Computed values

At the PET-OMat-S (machine-learned potential) level, HgCu₂GeS₂Te₂ (C2) (-1% biaxial strain parallel to (010)) (remark: without LO-TO splitting) shows an ω_max(Γ) of 317 cm⁻¹.
At the EAM (force field) level, AgCu (Pmmn) (remark: without LO-TO splitting) shows an ω_max(Γ) of 202 cm⁻¹.
According to r²SCAN, Al₃Ga₄PAs₆ (R3m) (uniaxially strained by -3% along [0001]) (remark: without LO-TO splitting) has an ω_max(Γ) of 418 cm⁻¹.
According to r²SCAN, Zr₄CN₃ (R3̄m) (external pressure of 9 GPa) (remark: without LO-TO splitting) has an ω_max(Γ) of 621 cm⁻¹.
According to EAM (force field), Fe7Pt (Im-3m) (remark: without LO-TO splitting) has an ω_max(Γ) of 328 cm⁻¹.
At the SevenNet-l3i5 (machine-learned potential) level, Y₆Ge₃Se₂S (C2/m) (-0.75% biaxial strain parallel to (001)) (remark: without LO-TO splitting) shows an ω_max(Γ) of 197 cm⁻¹.
According to HSE, CuIr₂Ta (I4/mmm) (-1.6% biaxial strain parallel to (001)) (remark: without LO-TO splitting) has an ω_max(Γ) of 212 cm⁻¹.
According to r²SCAN, ordered Ga₀.₆In₀.₄P₀.₈Sb₀.₂ (Imm2) (in the Ga₃In₂As₄Sb lattice) (remark: without LO-TO splitting) has an ω_max(Γ) of 321 cm⁻¹.